Calculated properties

According to DFT-PBEsol, CsRbAgSb [Ama2] (under biaxial strain of +1.5% in the (001) plane) has an energy relative to the unstrained structure of 1.921 meV/atom and a mean in-plane normal stress in the tension-positive convention of 0.522 GPa. At the DFT-r2SCAN level, PbSnS3 [C2/m] shows a lowest Γ-point phonon frequency excluding acoustic modes (imaginary reported as negative) of -39.54 cm-1.